Simulation summary

DD-r2SCAN gives Y at a substitutional site in carbon in Fd-3m (net magnetization 0 μB (q = +1), 1 μB (q = 0)) (remark: the spin is unsure; may be a broken-symmetry spin state) a transition level above valence band (+1/0) of 1.39 eV and a transition level below conduction band (+1/0) of 4.19 eV.
HISS gives H interstitial in amorphous In-Si-O (In:Si = 14:1) (remark: a learned potential made the glass; not checked against measurements) a standard deviation over sites of the transition level (+1/-1, counting only the hydride at -1) of 0.19 eV.
HSE06 predicts that an Al-on-Si substitution adjacent to an Al-on-Si substitution in hafnium(IV) silicate in I41/amd (charge -1, spin 1/2, about Cs symmetry, nucleus: O with 1 Al at 1.73 Å and 2 Hf at 2.04 to 2.18 Å, 2.75 Å from the atom with the most spin, mean of 2 alike) (remark: this charge is never the stable one) has a net p spin on the atom (in its PAW sphere) of 0.036 electrons.
HSE06-D3(BJ)//r2SCAN+rVV10 with a ωB97M-V cluster correction predicts that the etch step (*O)3SiF + CF3(g) → (*O)2SiF(CF3) + *O• (CF3• breaking the Si-O back bond, from the Si side) on α-cristobalite SiO2(101) slab terminated with F at an areal density of 4.9 nm⁻² (1.63 nm² supercell) (remark: r2SCAN+rVV10 missed its lab check on barriers; a lower path may exist; semilocal DFT tends to lower or remove radicals' barriers) has an activation barrier (from the adsorbed state) of 2.70 eV, a transition-state energy (relative to the separated reactants) of 2.55 eV, a reverse barrier of 0.32 eV and an overall barrier (largest rise from any state to a later one) of 2.70 eV.
PBEsol on HSE06 geometries gives a Sc-on-Al substitution adjacent to a N-site vacancy in aluminium nitride (charge +2, spin 1/2, about Cs symmetry, nucleus: N with 4 Al at 1.82 to 1.91 Å, 4.71 Å from the atom with the most spin, mean of 2 alike) an isotropic ¹⁴N hyperfine coupling a of 3.44 MHz, an axial ¹⁴N hyperfine coupling b (A∥ = a + 2b) of 1.28 MHz, a quadrupole coupling eQVzz/h of ¹⁴N of 0.28 MHz and a net spin on the atom (in its Voronoi cell) of 0.025 electrons.
B3LYP-D4/C-PCM gives the aqueous etch step in which H2O cleaves the Si-Si bond of SiF3-Si(GeH3)3 (cluster model of SiGe) (+3 explicit H2O, pure H2O, associative) (remark: this method missed its lab check) a Gibbs energy rise at 25 °C (between the two points that set ωB97M-V's barrier) of 99.4 kJ/mol.
rev-vdW-DF2 predicts that the reaction MoCp(CO)2(NO)* → Mo(CO)2(NO)* + (Cp)* on Mo(110) precovered with 6.8 O per nm² (1.75 nm² surface supercell) (remark: this method missed its lab check on clean surfaces' barriers; an adsorbed state may be short-lived; DFT didn't follow the whole path; the saddle is mainly another motion than the bond's breaking) has an activation barrier from the adsorbed reactant of 3.46 eV.
RPBE on rescaled rev-vdW-DF2 geometries gives a single Sc-for-Cu substitution 1.0 Å under the terminating Al plane of θ-CuAl2(001) (Sc displaced from the lattice site after relaxation) (remark: the same calculation in rev-vdW-DF2 missed its lab check on pure metals; a whole plane shifted sideways, so it may depend on the slab's size; reference state: in this small cell a structure with slid planes lies lower) a segregation energy (from the like site 3.5 Å deep, negative if this site is favored) of -0.98 eV.
PBEsol ΔSCF on r2SCAN+rVV10 geometries predicts that a surface Si atom (bonded to O and 2 Si, and to Cl of the adsorbate; 1.5 Å below the adsorbate-free surface's top heavy atom) beside reacted PCl3 (split into Cl2P (on Si) and Cl (on Si)) on Si(100)-2×1 surface saturated with H–Si–Si–OH dimers, all oriented the same way within a row (adsorbed at a surface density of 0.85 × 10¹⁴ per cm²) (remark: its lab check passed, but had no case like this; the surface is metastable, as it has a lower form; other products may be lower) has a core-level Si 2p3/2 binding energy (from the vacuum level of the adsorbate-free surface, calibrated to one measured line) of 105.36 eV and a core-level Si 2p3/2 binding-energy shift (relative to the substrate's own line) of 1.65 eV.
r2SCAN predicts that a Zn atom (bonded to 4 O; 2.46 Å from the defect) at interstitial H (charge +1; as a hydroxyl; nearest metals Zn at 2.4 Å, Zn at 2.4 Å, Zn at 2.5 Å, In at 2.7 Å and Zn at 2.7 Å) in amorphous In-Zn oxide (In:Zn = 1:5) (remark: such values missed their lab check; a learned potential made the glass) has a quadrupole coupling C_Q of ⁶⁷Zn of -13.3 MHz and a field-gradient asymmetry η of 0.35.
RPBE//rev-vdW-DF2 gives CH3C(CH2)N adsorbed on Si-terminated CoSi2(111) precovered with 2.7 Co per nm² (1.12 nm² cell) (remark: the same calculation in rev-vdW-DF2 missed its lab check on clean surfaces) a formation energy (against CH4(g), NH3(g) and H2(g)) of 3.69 eV and a change in adsorption energy from the clean surface (positive if weaker) of 0.27 eV.
RPBE//rev-vdW-DF2 gives the dissociation of adsorbed CH3CH(CH3)OH into adsorbed CH3C(CH3)OH and H on CH2CHCH2-precovered Ru(0001) (2.9 CH2CHCH2 per nm²) (1.02 nm² surface supercell) (remark: any barrier to entering the layer is left out) an energy of the transition state relative to the gas-phase reactant of 1.91 eV.
G0W0 from r2SCAN + r2SCAN relaxation energies predicts that an Au-on-Pb substitution in orthorhombic perovskite lead(II) zirconate in Pbam (at the 4h position with 8 O nearest neighbours, average bond length 2.73 Å) (remark: spin-orbit coupling matters here, and is left out; less sure for a partly filled d or f shell; the host's gap is unsure; not converged with the cell's size; not checked against measurements) has a transition level above valence band (+1/-1) of 1.23 eV and a transition level above valence band (-1/-3) of 2.79 eV.
HSE06 ΔSCF on r2SCAN+rVV10 geometries gives a surface Ge atom (bonded to 3 Ge, and to N of the adsorbate; 0.6 Å below the adsorbate-free surface's top heavy atom; one of 2 alike) beside intact adsorbed Hf(NMe2)4 on bare Ge(100), with buckled dimers (p(2×2)) (coverage 0.78 per nm²) (remark: its lab check passed, but had no case like this; a 3p hole stands in for the 3d one) a core-level Ge 3d5/2 binding energy (from the vacuum level of the adsorbate-free surface, calibrated to one measured line) of 34.03 eV and a core-level Ge 3d5/2 binding-energy shift (relative to the substrate's own line) of 0.20 eV.
PBEsol on r2SCAN geometries gives antimony impurity atoms dissolved in AlOs in Pm-3m (chemical potentials bounded by the elemental phases or spontaneous vacancy formation, competing compounds not considered) (remark: the same calculation in r2SCAN missed its lab check; this route is in doubt) an equilibrium activation energy of diffusion by Os vacancies, from its most stable site (Os-rich) of 4.97 eV, an equilibrium activation energy of diffusion by Al vacancies, from its most stable site (Os-rich) of 5.89 eV, an equilibrium activation energy of diffusion by Os vacancies, from its most stable site (Al-rich) of 3.63 eV and an equilibrium activation energy of diffusion by Al vacancies, from its most stable site (Al-rich) of 7.37 eV.
LDA on PBEsol geometries gives randomly distributed substitutional Re on Al sites in scandium trialuminide in Pm-3m (defect-to-lattice-site ratio 2.9:100, corresponding to 4% of the aluminum positions) a density of states at the Fermi level of 0.37 states/(eV atom).
HSE06 gives C on O's site next to S on O's site in monoclinic HfO2 in P21/c (charge -1, spin 1/2, on the O site with 4 Hf at a mean 2.20 Å and the O site with 3 Hf at a mean 2.08 Å, about C1 symmetry, nucleus: S with 4 Hf at 2.37 to 3.02 Å, 1 C at 2.39 Å and 1 O at 2.70 Å, part of the defect, 2.39 Å from the atom with the most spin) (remark: this charge is never the stable one) a net spin on the atom (in its Voronoi cell) of 0.209 electrons, a net s spin on the atom (in its PAW sphere) of 0.013 electrons, a net p spin on the atom (in its PAW sphere) of 0.117 electrons and a net d spin on the atom (in its PAW sphere) of 0.013 electrons.
r2SCAN molecular dynamics gives the recoil ejection of Ga from the surface of bare amorphous InGaZnO4 (kick along the outward normal to the Ga atom, which has 4 Ga-O bonds to the surface and lies 1.28 Å below the highest atom, 1.16 nm² cell at 0 K, one trajectory after a recoil of 14.85 eV) (remark: a learned potential made the glass) a rise of the Ga (at 77.22 fs) of 3.56 Å, a rise of the Ga (at 94.13 fs) of 4.08 Å, a rise of the Ga (at 109.13 fs) of 4.50 Å and a rise of the Ga (at 130.13 fs) of 5.02 Å.
PBEsol on rescaled r2SCAN geometries predicts that an isolated [100] nanowire with a diameter of 0.92 nm, made of Al3Ru2 in I4/mmm (15 atoms/cell, cell formula Al9Ru6) (remark: this method missed its lab check on elements' work functions) has a work function of 4.27 eV.
harmonic transition-state theory on RPBE//rev-vdW-DF2 predicts that the reaction Co(acac)2* → Co(acac)* + acac* on Co/Si-terminated CoSi(100) precovered with 20.5 Co per nm² (1.56 nm² cell, acac: acetylacetonate) (remark: may include the slab's own magnetism; only an estimate, as no saddle converged; may be too fast, as any rise to the separated fragments isn't counted) has a log10 of the forward rate constant in s⁻¹ (200 °C) of -4.6, a log10 of the forward rate constant in s⁻¹ (300 °C) of -1.6, a log10 of the forward rate constant in s⁻¹ (400 °C) of 0.6 and a log10 of the reaction probability per collision from the gas (300 °C) of -21.5.
r2SCAN+rVV10//rev-vdW-DF2 predicts that CH3OH* on Rh(211) with C5H5 preadsorbed at 1.7 nm⁻² (1.78 nm² surface supercell) (remark: the same calculation in rev-vdW-DF2 missed its lab check on clean surfaces; the search may have missed a lower arrangement of the layer; the slab's lower magnetic state isn't used) has an adsorption energy (negative if bound) of -0.86 eV.
RPBE on PBEsol geometries predicts that S_i at the ⟨100⟩ edge dislocation in wolfram in Im-3m (b = ⟨100⟩, line direction ⟨011⟩, slip plane (011), defect spacing of 8.9 Å along the line) (remark: the same calculation in r2SCAN missed its lab check) has a binding energy to the dislocation (positive if they attract) of 7.48 eV.
r2SCAN predicts that an In atom (bonded to 6 O; 3.28 Å from the defect) at an O vacancy holding two H (charge 0; as two H on metals; the missing O was bonded to 1 In and 2 Ga; nearest metals Ga at 2.0 Å, Ga at 2.2 Å, In at 2.7 Å, In at 3.4 Å and In at 3.6 Å) in amorphous multicomponent oxide with In, Ga and Zn cations in a mole ratio of 3:1:1 (remark: such values missed their lab check, which had only other elements; a learned potential made the glass) has a quadrupole coupling C_Q of ¹¹⁵In of 162 MHz and a field-gradient asymmetry η of 0.50.
r2SCAN with semicore states gives an O atom (bonded to 3 In and 1 Zn at 1.94 to 2.43 Å) in amorphous multicomponent oxide with In, Ga and Zn cations in a mole ratio of 4:1:1 (pristine, quenched model 6) (remark: such values missed their lab check; a learned potential made the glass) a quadrupole coupling C_Q of ¹⁷O of 5.17 MHz.
HISS gives an O vacancy with added H and OH near the interface of HfO2/SiO2 on Si(001) (0.1 Å into amorphous SiO2 from interface 1, the upper Si(001) face against SiO2) (remark: one site in one model; one charge is only metastable; a lower structure may be missing; the same calculation in HSE06 missed its lab check) a transition level above valence band of Si (+2/0) of -0.10 eV and a transition level above valence band of Si (+1/0) of -0.36 eV.
r2SCAN predicts that an In atom (bonded to 6 O; 3.90 Å from the defect) at interstitial H (charge +1; as a hydroxyl; nearest metals Zn at 2.5 Å, In at 2.5 Å, In at 2.8 Å, In at 2.9 Å and Ga at 2.9 Å) in amorphous multicomponent oxide with In, Ga and Zn cations in a mole ratio of 3:1:2 (remark: not checked against measurements; a learned potential made the glass; without the cell's charged background, about 0.2 eV higher per unit of positive charge; with the core hole its sign may differ) has an initial-state In 1s binding-energy shift (relative to its element's mean in the defect-free film) of -0.01 eV and an initial-state In 1s binding-energy shift (relative to the same atom without the defect) of 0.14 eV.
RPBE//r2SCAN+rVV10 predicts that the ligand transfer F* + SiCl2(CH3)2 → Cl* + SiFCl(CH3)2, which hands Cl to a top Mg atom (originally bonded to 5 F) on MgF2 (110) (surface unit cell of 1.58 nm²) (remark: not checked against measurements) has an energy of the most strongly bound state found (relative to the separated reactants) of -0.24 eV.
r2SCAN+rVV10 predicts that Pd(111) slab, initially bare, with Cl surface coverage of 5.1 atoms per square nanometre (surface unit cell of 0.79 nm²) (remark: from a provisional projection; its electronic state is in doubt; r2SCAN+rVV10's magnetism here may be an artefact) has a mean Cl-Pd ICOHP (added Cl bonded to 3 Pd, in an fcc hollow) of -1.58 eV and a mean Cl-Pd bond order ICOBI (added Cl bonded to 3 Pd, in an fcc hollow) of 0.24.
r2SCAN gives an O vacancy near the amorphous-Al2O3/bixbyite-In2O3(001) interface (at a depth of 3.1 Å in amorphous Al2O3 from interface 2, 3-fold coordinated by Al) (remark: one site in one model; one charge is only metastable; the same calculation in HSE06 missed its lab check) a transition level above valence band of bixbyite In2O3 (+1/0) of 2.54 eV.
rev-vdW-DF2 predicts that the reaction CH3N(CH)CH3* → CH3N(CH)CH2* + H* on Al/Ru-terminated RuAl(110) (remark: this method missed its lab check) has an activation barrier from the adsorbed reactant of 0.66 eV.
r2SCAN predicts that interstitial O near the interface of SiO2 on GaN(1-100) (0.7 Å into the amorphous SiO2 from interface 1, bonded to 2 Ga + 1 Si at charge +2, bonded to 1 Ga + 1 Si at charge -2) (remark: one site in one model; shallow levels aren't counted; includes a wider rearrangement of the stack; the defect moves or rebonds away from this site) has a stable charge with the Fermi level at the VBM of GaN of 2 e and a stable charge with the Fermi level at the CBM of GaN of -1 e.
r2SCAN predicts that Ga migration by the vacancy mechanism in RhAl in Pm-3m (on Rh's site, paired with a vacancy of Rh) (remark: not checked against measurements) has a solute-vacancy binding energy (positive if they attract) of 0.21 eV.